When Fe2Co3Pt [Cmmm] (-2% biaxial strain in the (001) plane) is calculated with EAM (force field), the total energy per atom referenced to zero strain is 4.632 meV per atom and the average in-plane stress (tensile positive) is -3.053 GPa.
We ran CHGNet 0.3.0 (machine-learned potential) on CdI2-type PdTe2 (+2.4% (0001) biaxial strain) and found that its total energy per atom referenced to zero strain is 2.497 meV per atom and its average in-plane stress (tensile positive) is 0.825 GPa.
We ran r2SCAN meta-GGA on B2AsSb [P-4m2] (+2% (001) biaxial strain) and found that its total energy per atom referenced to zero strain is 9.759 meV per atom and its average in-plane stress (tensile positive) is 4.809 GPa.
We ran PBE+D3 on Te-I (uniaxial strain ∥ [11-20]: +1%) and found that its total energy per atom referenced to zero strain is 0.297 meV per atom and its longitudinal stress in uniaxial tension (+) or compression (−) is 0.277 GPa.
We ran PET-OMat-S (machine-learned potential) on cadmium zinc telluride (Cd2ZnTe3) [P3m1] (-2.4% (0001) biaxial strain) and found that its total energy per atom referenced to zero strain is 8.894 meV per atom and its average in-plane stress (tensile positive) is -1.776 GPa.
We ran PET-OMat-S (machine-learned potential) on rubidium silver indium bromide (Rb2AgInBr6) [Fm-3m] (+1.2% (001) biaxial strain) and found that its total energy per atom referenced to zero strain is 1.001 meV per atom and its average in-plane stress (tensile positive) is 0.351 GPa.
We ran PET-OMAD-S (machine-learned potential) on ZnSiN2 [P3m1] (+2.4% biaxial strain in the (0001) plane) and found that its total energy per atom referenced to zero strain is 15.63 meV per atom and its average in-plane stress (tensile positive) is 9.765 GPa.
When iron tungsten molybdenum oxide (Fe2WMoO8) [P2] (-0.8% (010) biaxial strain) is calculated with PET-OMat-S (machine-learned potential), the total energy per atom referenced to zero strain is 0.984 meV per atom and the average in-plane stress (tensile positive) is -1.655 GPa.
When InGa2N3 [Cm] (-3% uniaxial strain along [010]) is calculated with GFN1-xTB (tight binding), the total energy per atom referenced to zero strain is 4.847 meV per atom and the longitudinal stress in uniaxial tension (+) or compression (−) is -3.722 GPa.
We ran PET-OMAD-S (machine-learned potential) on ordered Cd0.5Zn0.5S [P3m1] (-2% (11-20) biaxial strain) and found that its total energy per atom referenced to zero strain is 5.600 meV per atom and its average in-plane stress (tensile positive) is -1.992 GPa.
We ran GGA-PBEsol on intermetallic CoNiAl2 [P4/mmm] (+2% (001) biaxial strain) (remark: doubtful) and found that its total energy per atom referenced to zero strain is 1.802 meV per atom.
We ran PBE+D3(BJ) on tsumoite (BiTe) (+1.6% (0001) biaxial strain, out-of-plane dimension fixed) and found that its total energy per atom referenced to zero strain is 5.355 meV per atom and its average in-plane stress (tensile positive) is 1.488 GPa.
When platinum nickel silicide (PtNiSi2) [P4mm] (+3% [100] uniaxial strain, lateral dimensions fixed) is calculated with PET-OMat-S (machine-learned potential), the total energy per atom referenced to zero strain is 6.373 meV per atom and the longitudinal stress in uniaxial tension (+) or compression (−) is 5.085 GPa.
When tetragonal BiOBr [P4/nmm] (+1.5% uniaxial strain along [100], other dimensions held) is calculated with rev-vdW-DF2, the total energy per atom referenced to zero strain is 1.494 meV per atom and the longitudinal stress in uniaxial tension (+) or compression (−) is 1.682 GPa.
When gallium aluminum phosphide (Ga2AlP3) [I-4m2] (+2% (110) biaxial strain) is calculated with PET-MAD-S 1.6 (machine-learned potential), the total energy per atom referenced to zero strain is 6.404 meV per atom and the average in-plane stress (tensile positive) is 2.418 GPa.
When GeSn2N4 [P21/m] (+2% biaxial strain in the (001) plane) is calculated with PET-OMat-S (machine-learned potential), the total energy per atom referenced to zero strain is 7.368 meV per atom and the average in-plane stress (tensile positive) is 3.715 GPa.